formula, space group, system, functional, remark, result
"near-interface dangling-bond defect on a Si atom bonded to three O atoms, in SiO2 on (001) silicon (model 4)", -, "3.8 Å into the amorphous SiO2 from interface 1, total charge +1, reaction: Si-H + H on an anion → bare Si + H2", HISS + transition-state theory with a kT/h prefactor, one path at one site in one model; the bonds that change differ from those named; the reactants have a lower arrangement; the same calculation in HSE06 missed its lab check, "log10 kf (kf in s⁻¹, ZPE-corrected) at 125 °C 7.0; log10 kf (kf in s⁻¹, ZPE-corrected) at 400 °C 9.6"
amorphous In-Zn-O with In:Zn = 5:1, -, "O atom (neighbours Zn at 1.95 Å (which has 4 O), In at 2.14 Å (6 O), In at 2.15 Å (5 O), In at 2.47 Å (6 O)), sample 1, generated by quenching, no defect introduced, smeared by 1 eV, energy axis anchored to the peak position measured for ZnO", LAK with a full core hole on r²SCAN geometries, not checked against measurements; a learned potential made the glass, O K-edge XAS peak cross-section (1st of 3 peaks) 1.01 Mb; O K-edge XAS intensity at the top of peak 2 of 3 (as a cross section) 0.62 Mb; peak absorption cross section σ_peak at the oxygen K edge (3rd peak out of 3) 0.44 Mb
one zinc atom on free-standing monolayer 1H-WSe2 with oxygen in place of one selenium of the upper face, -, -, RPBE on r²SCAN+rVV10 geometries, the same calculation in r2SCAN+rVV10 missed its lab check, "depth of the deepest binding site below the free-atom energy (positive if bound) -0.22 eV; energy at the penetration transition state, referenced to the free atom 5.01 eV; ΔE_min (ref. adatom on pristine sheet) 0.09 eV; saddle-point energy for permeation through the sheet, relative to an adatom on the pristine sheet 4.89 eV"
sapphire (alumina), -, "Re dopant on an Al site (Re_Al), μ_tot(q = +3) = 1 μB, μ_tot(q = +2) = 2 μB", r2SCAN meta-GGA, such values missed their lab check, emission linewidth at 0 K for electron capture by the +3 charge state 0.71 eV
In2O3 (indium oxide), Ia-3, "cubic bixbyite, relaxed uniaxial tension in the [111] direction", HSE06 on r²SCAN geometries, on a coarse k-mesh that may miss the band edges, band-gap energy at the highest point of the r2SCAN stress–strain curve 2.14 eV
fluorinated rutile SnO2(110) (9.3 F/nm²), -, "reaction Sn(tfac)2* + 2 F* → Sn vacancy + SnF2(tfac)2(g) (tfac = trifluoroacetylacetonate) at a top Sn atom (originally bonded to 5 O and 1 F), 1.29 nm² surface cell", r²SCAN+rVV10, not checked against measurements; a state may be metastable; sensitive to the slab's thickness, energy to desorb the etch product 2.91 eV
(101) α-cristobalite SiO2 bearing 4.9 CH3 groups bonded to Si per nm², -, "etch step (*O)3Si(CH3) + HF(g) + HF(g) → (*O)3SiF + CH4(g) + HF(g) (HF replacing CH3, with a second HF as the proton's relay), 1.63 nm² surface cell", HSE06-D3(BJ)//r²SCAN+rVV10 with a CCSD(T) cluster correction, r2SCAN+rVV10 missed its lab check on barriers, "E_act (adsorbed reactants → TS) 2.58 eV; E(TS) − E(separated reactants) 1.82 eV; Ea,rev (from adsorbed products) 3.79 eV"
shorted capacitor of tetragonal (P4mm) PbTiO3 (001) between Ru(0001) electrodes, -, "11 cation planes thick, ending in TiO2, hcp Ru strained to fit the film, abrupt single-domain model", LDA on r²SCAN+rVV10 geometries, "not checked against measurements; a band edge is near the Fermi level in r2SCAN+rVV10, so carriers may spill into the film", "through-thickness electric field in the film (positive along P, negative against it) -0.6 MV/cm"
Al3Sc (scandium trialuminide), Pm-3m, "Br bound to the Sc vacancy, Br coordinated by 12 Al, vacancy formation energy included, Br from HBr releasing H2, removed Sc referenced to elemental Sc", PBEsol on rescaled r²SCAN geometries, not checked against measurements, solution energy without ZPE correction 4.15 eV; solution energy including r2SCAN zero-point energy 4.14 eV
β-Si3N4(10-10) with 4.5 NH2/nm² and 4.5 NH/nm², -, "band of the wag of NH2 bonded to Hf and Si (mixed with the twist of NH2 bonded to Hf and Si; one mode per cell) at the reacting site after the step N-H* + HfCl4 → N-HfCl3* + HCl, cell area 1.3 nm²", r²SCAN+rVV10, the product may have lower forms, band composition (share of the assigned motion) 57 %
amorphous In-Ga-O with In:Ga = 3:1, -, "O atom (bonded to 3 In and 1 Ga at 1.94 to 2.26 Å), melt-quench model no. 8, without defects", r2SCAN meta-GGA, such values missed their lab check; a learned potential made the glass, oxygen-17 quadrupolar coupling C_Q 1.90 MHz; EFG asymmetry parameter η 0.88
monoclinic hafnium oxide, -, "Y–H defect pair (Y_Hf–H_i), lowest-energy configuration for each charge state", HSE06 hybrid DFT, the supercell may bias an open shell's anisotropy; not checked against measurements, "change in defect formation energy at -1.5% volumetric strain under hydrostatic deformation, charge state +1, Fermi level at the VBM 123 meV; change in defect formation energy at +1.5% volumetric strain under hydrostatic deformation, charge state +1, Fermi level at the VBM -158 meV; E_form(ε_biax = -2%) − E_form(ε_biax = 0), (001) plane, q = +1, EF = EV 325 meV; E_form(ε_biax = +2%) − E_form(ε_biax = 0), (001) plane, q = +1, EF = EV -355 meV; strain-induced shift in formation energy for charge state q = +1 with EF at the valence band maximum, uniaxial stress along [100], ε = -1% 34 meV; strain-induced shift in formation energy for charge state q = +1 with EF at the valence band maximum, uniaxial stress along [100], ε = +1% -48 meV"
Co interstitial in a-Na2Si2O5, -, "charge state +2, averaged over cells", r2SCAN meta-GGA, a learned potential made the glass, Q_Bader(Co) at the initial minimum of the migration path 1.30 e; total spin moment at the initial state (IS) of the hop 3 μB; Co nearest-neighbor distance before migration 1.89 Å; initial-state strain energy of the glass matrix for migration 3.27 eV
zinc-blende GaAs, F-43m, "vacancy of As next to interstitial H, charge 0, Cs symmetry, local vibrational mode: the 3rd highest of 3, a bend or wag of H across its bond to Ga", RPBE at r²SCAN's lattice, the cell may be too small, "harmonic vibrational frequency (64-site supercell, single k-point) 463 1/cm"
"amorphous mixed oxide of indium, gallium and zinc in the atomic proportions 1:4:1", -, "Ga atom (bonded to 4 O; 2.40 Å from the defect) at interstitial H (charge -1; as a hydroxyl; nearest metals Zn at 2.4 Å, Ga at 2.4 Å, Ga at 2.4 Å, Ga at 2.5 Å and Ga at 2.7 Å)", r2SCAN meta-GGA, "not checked against measurements; a learned potential made the glass; metals trap two of the electrons, and in HSE06 such forms are almost never as stable as charge +1; includes a lasting rearrangement of the glass; without the cell's charged background, about 0.2 eV higher per unit of positive charge; with the core hole its sign may differ", "Ga 1s binding energy shift in the initial-state approximation, relative to the Ga mean in the pristine film 0.16 eV; Ga 1s binding energy shift without final-state effects, relative to the same atom in the absence of the defect 0.10 eV"
Co (cobalt), Fm-3m, "bound vacancy–helium pair, ferromagnetic phase, 12 Co in the first coordination shell of He", RPBE, "rough, from a coarse k-mesh", V_rel 1.3 Å³
"the aqueous cleavage of the Si-O bond of Si(OH)-O at a corner of the cage Si4O6, whose other corners bear H (a cluster model of SiO2) by water (helped by H3PO4)", -, "3 further explicit waters, etchant at 1 mol/L, associative path", B3LYP-D4/C-PCM, this method missed its lab check, free energy rise between the two structures that determine the ωB97M-V barrier (25 °C) 41.9 kJ/mol
BCl3 on AlN(0001) carrying F at a 3:4 ratio to the top Al atoms, -, 1.00 intact molecules per nm², r²SCAN+rVV10, the slab has an unscreened polarization field; a bond of the surface opens, "distortion energy of the surface on adsorption 1.46 eV; molecular deformation energy on adsorption 1.62 eV; adsorbate-slab interaction energy, excluding deformation energies -5.20 eV; E_ads,nl (nonlocal dispersion part of the adsorption energy) -0.37 eV; adsorption ΔZPE 0.04 eV; highest harmonic wavenumber of the adsorbate 925 1/cm"
the aqueous oxidation of the Si-H bond of Si(GeH3)(SiH3)2-H (a cluster model of SiGe) by H2O2, -, "3 further explicit waters, etchant at 1 mol/L, multistep oxidation", PBE0-D3(BJ)/SMD//B3LYP-D4, this method missed its lab check, "relative Gibbs energy of the pre-reactive complex (25 °C, separated reactants as zero) 30.3 kJ/mol; ΔG(INT) vs. separated reactants (adduct, 25 °C) 100.0 kJ/mol; Gibbs free energy of TS2 (H–O bond formation, Si–H and O–O bond cleavage) relative to the separated reactants at 25 °C 131.7 kJ/mol; Gibbs free energy of the product complex relative to the separated reactants at 25 °C -378.6 kJ/mol"
reaction Cu(Me-amd)* → Cu* + Me-amd* on Al-terminated θ-CuAl2(001) precovered with 2.2 Me-amd per nm², -, "1.83 nm² cell, Me-amd: N,N'-dimethylacetamidinate", RPBE//rev-vdW-DF2, the layer has a lower arrangement that the search missed; the saddle has no imaginary mode on a rigid slab; the surface itself rearranges; the clean surface was searched harder than the layer; the clean surface's cell may differ in width; the top lies below the separated reactants or products, "transition-state energy relative to that on the clean surface, both referenced to the gas phase 0.91 eV"
amorphous In-Ga-Zn oxide (In:Ga:Zn = 1:1:2), -, "Zn atom (bonded to 4 O; 3.86 Å from the defect) at an O vacancy holding one H (charge -1; as H on metal; the missing O was bonded to 2 In and 2 Zn; nearest metals Zn at 1.9 Å, In at 2.1 Å, Zn at 2.7 Å, In at 3.0 Å and Ga at 3.2 Å)", HSE06 on r²SCAN geometries, "such values missed their lab check; a learned potential made the glass; metals trap two of the electrons, and in HSE06 such forms are almost never as stable as charge +1", ⁶⁷Zn quadrupole coupling C_Q (eQV_zz/h) 43.1 MHz
the reaction CHCCCHO* → CHCCCO* + H* on Ir(100), -, -, r²SCAN+rVV10//rev-vdW-DF2, not checked against measurements, "surface reaction energy ΔE, each adsorbate in its own cell -0.11 eV"
clean Al(111), -, "ordered monolayer of the amine C10H6F17N (R-NH2 → RNH2*, R = 1H,1H,2H,2H-perfluorodecyl), molecules packed at 3.63 per nm², 1 to a cell", optB88-vdW on rev-vdW-DF2 geometries, this kind of calculation missed its lab check; such changes were mostly too negative; noisy by about 0.05 eV; a thicker slab binds a little more weakly, work function change upon coating -1.23 eV
"RuCp2 adsorbed on Ge(100)-(2×1), with one SH and one H on each dimer, and every SH on the same side of the row", -, "coverage 0.78 per nm², intact", r²SCAN+rVV10, not checked against measurements, adsorption energy E_ads (negative = exothermic) -0.72 eV
"aqueous-phase rupture of the Ge–N linkage in GeF3-NHGe(OH)3, a molecular model of surface-oxidised germanium nitride, by HF together with H3O⁺", -, "3 more waters included explicitly, 1 mol dm⁻³ etchant with its components already associated, proceeds associatively", ωB97M-V/C-PCM//B3LYP-D4, "this method missed its lab check; the change with temperature is unreliable; rough, as its top isn't a saddle", log10 of the per-bond transition state theory rate in s⁻¹ at 80 °C with 1 M preformed etchant complex 4.9
Mo2C (dimolybdenum carbide), Pbcn, Ag dopant on a Mo site (Ag_Mo), PBEsol on r²SCAN geometries, not checked against measurements, solution energy of Ag relative to bulk Ag and bulk Mo 2.87 eV
InSb (space group F-43m) doped with 9.0×10²⁰ cm⁻³ Zn occupying 6.25% of the In sublattice, -, "non-SOC calculation, ordered array of charge-neutral dopants, undoped r2SCAN+rVV10 cell parameters", LAK on r²SCAN geometries, not checked against measurements, hole Fermi energy measured down from the top of the valence band 0.297 eV; CBM position above EF 0.635 eV
"(0001) face of wurtzite-structure ZnO after hydroxylation, carrying 5.6 OH bridges per nm²", -, "C atom (in C2H5; bonded to 2 H and C, and to Zn of the surface) of reacted GaEt3 (split into C4H10Ga (on O) and C2H5 (on Zn)), coverage = 0.92/nm2", HSE06 ΔSCF on r²SCAN+rVV10 geometries, not checked against measurements; the slab has an unscreened polarization field; other products may be lower, "C 1s BE shift from C bonded to 2 H, C and Ga in gaseous GaEt3 -3.34 eV"
H-covered Si(110) with one adatom bound to each topmost Si, -, "etch step H2O2(g) → H2O (near the surface, with no covalent bond to it) + O (on the site's own Si and its neighbour Si), with the surface's Si-Si (the named bond) parted (the first reaction of H2O2 near the Si-Si chain bond of (*Si)(*SiH)Si(OH)2; once the site has reacted with 1 H2O), 1.25 nm² surface cell", rev-vdW-DF2//r²SCAN+rVV10, r2SCAN+rVV10 missed its lab check on barriers; another bond may react more easily, E_act (adsorbed reactants → TS) 0.60 eV; E(TS) − E(separated reactants) 0.02 eV; backward barrier 5.19 eV
Mo(110)/m-HfO2(010)/Mo(110) MIM structure with 5.6 added oxygen atoms per nm², -, O atom (bonded to 1 Al at 2.06 Å and 3 Hf at 2.08 to 2.23 Å; bonded to the added Al; 4.4 Å into the monoclinic HfO2(010) from the electrode's outer plane) at Al on Hf's site (3.3 Å into the monoclinic HfO2(010) from the electrode's outer plane) in a stack, LAK ΔSCF on r²SCAN geometries, atoms' shifts narrowly missed their lab check; one small model of the interface; atoms move off their sites; the shift's zero is unsure by a few tenths of an eV, O 1s core-level shift relative to the mean binding energy 3 to 5.5 Å from the metal in defect-free monoclinic HfO2(010) 0.10 eV
the gas-phase ion-pair formation e⁻ + SiCl3(OSiMe3) → SiCl2(OSiMe3)⁺ + Cl⁻ + e⁻, -, -, CCSD(T)//ωB97X-D3(BJ), not checked against measurements, thermochemical threshold at 0 K 8.27 eV
gas-phase protolysis MnCp2 + HI → MnCpI + CpH, -, -, ωB97M-V//ωB97X-D3(BJ), this method missed its lab check on activation energies; a ground state's spin is unsure, "activation enthalpy at 298 K (from separated reactants, sextet path) 18.9 kJ/mol"